Crystal & Symmetry & Case & Method & Remark & Result \\
\hline
gas-phase reaction Rh(hfac)(CO) + H$_2$O → RhH(hfac)(OH)(CO) & - & hfac: hexafluoroacetylacetonate & PBE0-D3(BJ)//ωB97X-D3(BJ) & the same calculation in ωB97M-V missed its lab check on transition metals' reaction enthalpies; a species has a lower, rearranged form & Δ$_r$H(298 K) -23.2 kJ mol⁻¹ \\
Si dangling bond backed by two Si and one Ge near the interface of the HfO$_2$/SiO$_2$ stack on Si$_{0.5}$Ge$_{0.5}$(001) strained to Si & - & 0.6 Å into the Si0.5Ge0.5 from interface 4, the lower (001) face of Si0.5Ge0.5 against SiO2, total charge +1, reaction: Si-H + H on an anion → bare Si + H2 & r²SCAN + transition-state theory with a kT/h prefactor & one path at one site in one model; the reactants have a lower arrangement; the same calculation in HSE06 missed its lab check & log10 of the forward rate constant (s⁻¹) from the ZPE-corrected barrier at 125 °C 0.9; log10 of the forward rate constant (s⁻¹) from the ZPE-corrected barrier at 400 °C 6.0 \\
Cd-substituted ZnO in the layered hexagonal phase, kept flat, with Cd at 8.33% cation-site occupancy & - & in-plane cell vectors of the wurtzite phase's (0001) plane scaled by -2% biaxial strain, one special quasi-random Zn$_{44}$Cd$_4$O$_{48}$ cell & r²SCAN & the same calculation in HSE06 missed its lab check & calculated band-gap energy (counting any defect levels) 1.08 eV \\
unmodified tantalum (110) & - & ordered monolayer of the phosphonic acid C10H6F17O3P (R-PO(OH)2 → RPO3* + H2, R = 1H,1H,2H,2H-perfluorodecyl), packing density 3.26 molecules/nm², 1 per supercell & optB88-vdW on rev-vdW-DF2 geometries & this kind of calculation missed its lab check; such changes were mostly too negative; noisy by about 0.05 eV & work function change upon coating -0.83 eV \\
bare Mo(110) & - & band of the antisymmetric deformation of CH3 bonded to three Mo (mixed with the umbrella of CH3 bonded to three Mo; the lower in wavenumber of 2 such; one mode per cell) at the reacting site after the step AlMe2(OiPr) → AlMe(OiPr)* + Me*, 1.1 nm² cell & PBEsol & such values missed their lab check in r2SCAN+rVV10; the product may have lower forms & ν̃_harm 1230 cm^-1 \\
non-crystalline In-Zn oxide of metal composition In:Zn = 1:2 & - & O atom (bonded to 3 In and 1 Zn; to 3 In and 2 Zn without the defect; 3.13 Å from the defect) at an O vacancy (charge 0; the missing O was bonded to 2 In and 2 Zn; nearest metals Zn at 2.1 Å, Zn at 2.2 Å, In at 2.3 Å, In at 2.6 Å and Zn at 3.3 Å) & r²SCAN & such values missed their lab check; a learned potential made the glass & NQCC C_Q for ¹⁷O -1.47 MHz; EFG asymmetry parameter η 0.49 \\
MFM capacitor at V = 0 (film: Pca21 HfO$_2$ (001), both electrodes: TiN (111) with Ti termination) & - & 8 cation planes thick, rock-salt TiN strained to fit the film, abrupt single-domain model, polarization counted from cubic fluorite, with 1/2 F added for each outermost cation at its top interface, polarized away from the top interface & LDA on r²SCAN+rVV10 geometries & not checked against measurements & top-interface n-type SBH change from its stoichiometric value 0.18 eV \\
a-InGaZnO (In:Ga:Zn = 1:2:1) & - & Ga atom (bonded to 4 O; to 5 O without the defect; 2.52 Å from the defect) at an O vacancy (charge +2; the missing O was bonded to 2 In, 1 Ga and 1 Zn; nearest metals In at 2.3 Å, In at 2.5 Å, Ga at 2.5 Å, Zn at 2.5 Å and In at 3.3 Å) & r²SCAN & such values missed their lab check; a learned potential made the glass & C_Q (e²qQ/h) of ⁷¹Ga 13.6 MHz; EFG asymmetry parameter η 0.66 \\
molybdenum mononitride & Pnma, orthorhombic & Ar interstitial (Ar$_{i}$), Ar replaces N and the displaced N goes off-lattice (lowest-energy site), 6 Mo/9 N neighbours, vs. Ar gas & r²SCAN+rVV10 on rescaled r²SCAN geometries & not checked against measurements; the defect's cell may have distorted, which slightly raises its energy; the small cell strains the interstitial, raising its energy & E$_{sol}$ (no ZPE) 12.67 eV; zero-point-corrected dissolution energy (zero-point term from r²SCAN) 12.72 eV \\
bare (100) face of W & - & one impact of a neutral 25 eV He atom, incidence along the surface normal, lateral distance 0.55 Å to an W atom at the top and 1.49 Å to an W atom 1.5 Å below the top, slab temperature 0 K & PBEsol molecular dynamics & not checked against measurements; the slab relaxed to another structure in this functional; one trajectory, not a mean & reflected He kinetic energy 22.15 eV; retained energy fraction of reflected He 88.6 % \\
single platinum adatom on aluminum (111) subjected to 3% in-plane biaxial compression & - & - & RPBE & the same calculation in r2SCAN+rVV10 missed its lab check on metal adatoms & adsorption energy referenced to the isolated gas-phase atom (negative if bound) -5.445 eV \\
Al atom dissolved interstitially in amorphous Ta$_2$O$_5$ & - & in charge state +3, mean value across supercells & r²SCAN+rVV10 on r²SCAN geometries & not checked against measurements; a learned potential made the glass & effective migration barrier over 10 Å, measured from the lowest site 2.49 eV \\